Crystal; Case; Functional; Remark; Reaction ZPE change, ΔZPE_rxn (separated products minus separated reactants) [eV]
Si(100)-(2×1), with one Cl on each dimer atom; "etch step (*Si)SiCl3 + Cl2(g) → *SiCl + SiCl4(g) (Cl2 breaking the last Si-Si back bond; once the site has reacted with 2 Cl2), 1.18 nm² cell"; r2SCAN+rVV10; includes the strain of a crowded layer; 0.05